Simulation summary

1. rhombohedral MgW2MoN6 in R3m, no. 160: HSE06 computed direct band gap 1.88 eV
2. orthorhombic KTlBiF6 in Cmmm, no. 65: r²SCAN magnetic moment per atom 0.00 Bohr magnetons per atom
3. orthorhombic V2Mn3Ge in Cmmm, no. 65: r²SCAN enthalpy of formation -0.26 eV/atom
4. tetragonal Fe3Co2Si2 in P-4m2, no. 115: r²SCAN B_0 193 GPa
5. Lu2Ta3ReRu9Sn5 in I-4m2, (100) surface: r²SCAN surface energy σ 2.11 J m-2
6. orthorhombic Sn2Si in C2221, no. 20: r²SCAN average volume per atom 32.0 Å^3/atom
7. triclinic TiO2(CO2)2 in P-1, no. 2: r²SCAN+rVV10 average volume per atom 13.7 Å^3/atom
8. triclinic Mn2SiO5 in P-1, no. 2, double counting: following, bands: pbesol, kelvin: 600: PBEsol+DMFT at 600 K, paramagnetic maximum persistent local moment μ_loc (one Cartesian component, paramagnetic DMFT) 4.85 Bohr magnetons, largest DMFT instantaneous on-site magnetic moment (z component) 4.86 Bohr magnetons
9. NaGaSn7 in R3m: r²SCAN+rVV10 average volume per atom 31.1 Å^3/atom
10. monoclinic Na2BeO2 in P21/c, no. 14: HSE06 computed energy gap 4.48 eV
11. SiCO4 in I-4: the learned potential PET-MAD, at its own relaxed structure and not DFT's MLIP-relaxed volume 10.32 Å^3/atom, E_f (MLIP energies, MLIP-relaxed geometries) -1.951 eV/atom, ΔE_MLIP vs. competing phases (all phases MLIP-relaxed) 242 meV per atom
12. tetragonal Fe5Ir2Ga in P4/mmm, no. 123: r²SCAN enthalpy of formation -0.13 eV/atom
13. trigonal Ca2Mg3ZnP4 in P-3m1, no. 164: LAK magnetic moment per atom 0.00 Bohr magnetons per atom
14. monoclinic ZrSe2S in P21/m, no. 11: G0W0 with spin-orbit coupling computed energy gap 1.48 eV
15. tetragonal NbCo2 in I4/mmm, no. 139: r²SCAN+D3 highest magnetic moment on any atom 1.68 Bohr magnetons, J_s 0.00 T, magnitude of the spin polarisation of the Fermi-level density of states 0.00 %, FM stabilisation energy against the most favourable competing order -7 meV per magnetic atom
16. monoclinic BaCaPtAs2 in C2/m, no. 12: r²SCAN enthalpy of formation -1.16 eV/atom
17. tetragonal Tb13Cr3Ge2Te12 in P4mm, no. 99: r²SCAN (remark: 4f moments left out) net magnetisation per magnetic atom with non-collinear spins allowed 1.34 Bohr magnetons, net magnetization after relaxing the spin orientations 0.06 T
18. orthorhombic Rb3AsSe4 in Pnma, no. 62: HSE06 average volume per atom 36.2 Å^3/atom
19. trigonal Mg2Fe2Tc2O9 in P-3c1, no. 165: HSE06 magnetic moment per atom 0.00 Bohr magnetons per atom
20. monoclinic MnFe3B8 in Pm, no. 6: r²SCAN (remark: the magnetic order is undecided) highest magnetic moment on any atom 0.30 Bohr magnetons, J_s 0.13 T, magnitude of the spin polarisation of the Fermi-level density of states 90 %, FM stabilisation energy against the most favourable competing order 0.0 meV per magnetic atom
21. trigonal LiCuMn3Se4 in P3m1, no. 156: r²SCAN magnetic moment per atom 0.00 Bohr magnetons per atom
22. hexagonal WRe4C2N in P-6m2, no. 187: r²SCAN average volume per atom 11.2 Å^3/atom
23. monoclinic Sc4InN5 in C2/m, no. 12: r²SCAN crystal density 5.21 g/cm3, energy above the lowest-energy combination of other phases 58 meV per atom, energy of cohesion 5.95 eV/atom
24. monoclinic AgCuPO4 in P21/c, no. 14: r²SCAN+rVV10 magnetic moment per atom 0.00 Bohr magnetons per atom
25. trigonal CaMgMo2N4 in P-3m1, no. 164: r²SCAN G-modulus 180 GPa, Young's modulus 435 GPa
26. orthorhombic W5Mn2B6 in Amm2, no. 38: r²SCAN G-modulus 191 GPa, Young's modulus 468 GPa
27. tetragonal MnCoGa in I-4m2, no. 119: r²SCAN average volume per atom 14.4 Å^3/atom
28. (310) tetragonal Ti7Mn8Sn5 surface in I4/m, no. 87: r²SCAN surface energy σ 1.52 J m-2
29. monoclinic Cs2Ag2HgZnAs2 in C2/m, no. 12: r²SCAN+rVV10 enthalpy of formation -0.32 eV/atom
30. CoV2O4 in I41/amd, j: 0.3, double counting: following, bands: pbesol, kelvin: 600: PBEsol+DMFT at 600 K with J = 0.3 eV, paramagnetic DMFT bandgap E_g in the PM phase 0.0 eV, maximum persistent local moment μ_loc (one Cartesian component, paramagnetic DMFT) 2.83 Bohr magnetons, largest DMFT instantaneous on-site magnetic moment (z component) 2.86 Bohr magnetons
31. hexagonal Re5Os4B in P-6m2, no. 187: r²SCAN magnetic moment per atom 0.00 Bohr magnetons per atom
32. orthorhombic CuNiO3 in Cmmm, no. 65, double counting: following, bands: r2scan, kelvin: 600: r²SCAN+DMFT at 600 K spectral weight on magnetic ions normalised to the total at the poorer edge of the DMFT energy gap, assigned 0 if there is no gap or a broad band sets it 0.00 %